compound, space group, case, theory, result, measured
cubic Cs2CuCoC6N6, "Fm-3m, No. 225", spin polarization neglected, r2SCAN+rVV10, crystal density 3.23 g/cm3; cohesion energy 5.42 eV/atom, -
C15 Ir2Eu, -, -, r²SCAN, crystal density 16.13 g/cm3; decomposition energy ΔE_d (compound minus competing phases) -188 meV atom⁻¹; cohesion energy 6.06 eV/atom; total DOS at the Fermi energy 1.42 per eV per atom, -
orthorhombic RbFeF4 (rubidium iron tetrafluoride), "Pbcm, No. 57", -, r2SCAN+U, crystal density 3.93 g/cm3; decomposition energy ΔE_d (compound minus competing phases) -13 meV atom⁻¹, -
pyrochlore samarium dititanate, -, -, r²SCAN, crystal density 6.31 g/cm3; decomposition energy ΔE_d (compound minus competing phases) 27 meV atom⁻¹, -
Pb2GaTaO6, Fm-3m, -, r²SCAN, crystal density 10.09 g/cm3; decomposition energy ΔE_d (compound minus competing phases) 51 meV atom⁻¹; cohesion energy 5.46 eV/atom, -
monoclinic TlSiTe2, "P21/c, No. 14", -, r²SCAN, crystal density 5.47 g/cm3; cohesion energy 3.07 eV/atom, -
monoclinic CsCrI3 (caesium chromium triiodide), "C2/c, No. 15", -, r2SCAN+rVV10, crystal density 4.85 g/cm3; decomposition energy ΔE_d (compound minus competing phases) -6 meV atom⁻¹; cohesion energy 2.87 eV/atom, -
tetragonal Cu4Y2P5, "I4/mmm, No. 139", -, r²SCAN, crystal density 5.54 g/cm3; cohesion energy 4.44 eV/atom; total DOS at the Fermi energy 0.25 per eV per atom, -
tetragonal TiSiO4 (titanium orthosilicate), "I-4, No. 82", -, r²SCAN, crystal density 1.92 g/cm3; decomposition energy ΔE_d (compound minus competing phases) 84 meV atom⁻¹; cohesion energy 6.52 eV/atom, -
tetragonal Mn5Sr5O13, "P4/m, No. 83", -, r2SCAN+U, crystal density 5.38 g/cm3; decomposition energy ΔE_d (compound minus competing phases) 6 meV atom⁻¹, -
hexagonal BaZrSe3, P63/mmc, -, r2SCAN+rVV10, crystal density 5.45 g/cm3; decomposition energy ΔE_d (compound minus competing phases) 76 meV atom⁻¹; cohesion energy 5.15 eV/atom; total DOS at the Fermi energy 0.04 per eV per atom, -
monoclinic TiCl3 (titanous chloride), "C2/m, No. 12", -, r2SCAN+rVV10, crystal density 2.47 g/cm3; decomposition energy ΔE_d (compound minus competing phases) 113 meV atom⁻¹; cohesion energy 4.08 eV/atom, "TiCl3 (phase not stated): density 2.66 g/cm³ (298 K), cohesive energy 3.93 eV per atom (heats of formation)"
orthorhombic Pd4FeLa, "Cmmm, No. 65", -, PBE, crystal density 9.33 g/cm3; decomposition energy ΔE_d (compound minus competing phases) 50 meV atom⁻¹; cohesion energy 4.50 eV/atom; total DOS at the Fermi energy 0.63 per eV per atom, -
hexagonal CsAlSe2O6, "P63mc, No. 186", -, PBE, crystal density 3.79 g/cm3; decomposition energy ΔE_d (compound minus competing phases) -16 meV atom⁻¹; cohesion energy 4.36 eV/atom, -
Na2CoP2O7, C2/c, -, r²SCAN, crystal density 3.39 g/cm3; decomposition energy ΔE_d (compound minus competing phases) 20 meV atom⁻¹; cohesion energy 5.02 eV/atom, -
trigonal TiSi3O8, "P3221, No. 154", -, r²SCAN, crystal density 2.59 g/cm3; decomposition energy ΔE_d (compound minus competing phases) 44 meV atom⁻¹; cohesion energy 6.50 eV/atom, -
CaBe2N2, I4/mcm, -, PBE, crystal density 2.68 g/cm3; decomposition energy ΔE_d (compound minus competing phases) -82 meV atom⁻¹; cohesion energy 5.07 eV/atom, -
CrZnAl2, I4/mmm, -, r²SCAN, crystal density 4.87 g/cm3; decomposition energy ΔE_d (compound minus competing phases) 64 meV atom⁻¹; cohesion energy 3.13 eV/atom; total DOS at the Fermi energy 0.38 per eV per atom, -
rhombohedral Al3ZnHf2, "R-3m, No. 166", -, r²SCAN, crystal density 8.30 g/cm3; decomposition energy ΔE_d (compound minus competing phases) -27 meV atom⁻¹; cohesion energy 4.66 eV/atom; total DOS at the Fermi energy 0.33 per eV per atom, -
LuSc2Pt4In, R3m, -, r²SCAN, crystal density 13.20 g/cm3; cohesion energy 5.87 eV/atom; total DOS at the Fermi energy 0.47 per eV per atom, -
monoclinic Ca2BaI3Br3, "P2/m, No. 10", -, PBE, crystal density 2.65 g/cm3; decomposition energy ΔE_d (compound minus competing phases) 41 meV atom⁻¹; cohesion energy 3.42 eV/atom, -
tetragonal Cu4YO8Cl, "I4/mmm, No. 139", -, r²SCAN, crystal density 4.50 g/cm3; decomposition energy ΔE_d (compound minus competing phases) 239 meV atom⁻¹; cohesion energy 4.11 eV/atom; total DOS at the Fermi energy 0.21 per eV per atom, -
trigonal Mn2BaN2, "P-3m1, No. 164", -, r2SCAN+rVV10, crystal density 6.31 g/cm3; decomposition energy ΔE_d (compound minus competing phases) 103 meV atom⁻¹; cohesion energy 4.38 eV/atom; total DOS at the Fermi energy 0.25 per eV per atom, -
tetragonal Os2CaP2, "I4/mmm, No. 139", spin polarization neglected, r2SCAN+rVV10, crystal density 10.02 g/cm3; cohesion energy 6.03 eV/atom; total DOS at the Fermi energy 0.26 per eV per atom, -
Li2MgTiO4, P2/c, -, r²SCAN, crystal density 3.51 g/cm3; decomposition energy ΔE_d (compound minus competing phases) -4 meV atom⁻¹; cohesion energy 5.51 eV/atom, -
tetragonal RuEu2N2H2, "I4/mmm, No. 139", -, r²SCAN, crystal density 8.66 g/cm3; decomposition energy ΔE_d (compound minus competing phases) -18 meV atom⁻¹; cohesion energy 4.33 eV/atom; total DOS at the Fermi energy 0.70 per eV per atom, -
orthorhombic Ni2Cs3I7, "Pmm2, No. 25", -, r2SCAN+rVV10, crystal density 4.24 g/cm3; decomposition energy ΔE_d (compound minus competing phases) 67 meV atom⁻¹; cohesion energy 2.86 eV/atom, -
tetragonal Be2Pt4Ni3V3, "I-4m2, No. 119", -, r²SCAN, crystal density 12.33 g/cm3; cohesion energy 5.24 eV/atom; total DOS at the Fermi energy 0.58 per eV per atom, -
RaCa2Bi2, Cmc21, -, r2SCAN+rVV10, crystal density 6.25 g/cm3; decomposition energy ΔE_d (compound minus competing phases) 41 meV atom⁻¹; cohesion energy 3.29 eV/atom, -
tetragonal GaZnTa, "P4122, No. 91", -, r²SCAN, crystal density 11.83 g/cm3; decomposition energy ΔE_d (compound minus competing phases) -23 meV atom⁻¹; cohesion energy 4.34 eV/atom; total DOS at the Fermi energy 0.08 per eV per atom, -
orthorhombic Ir2ScB2, "Fddd, No. 70", -, r²SCAN, crystal density 10.86 g/cm3; cohesion energy 6.85 eV/atom; total DOS at the Fermi energy 0.51 per eV per atom, -
tetragonal AlCdKAs2, "I-4m2, No. 119", -, r²SCAN, crystal density 4.20 g/cm3; decomposition energy ΔE_d (compound minus competing phases) 92 meV atom⁻¹; cohesion energy 2.74 eV/atom, -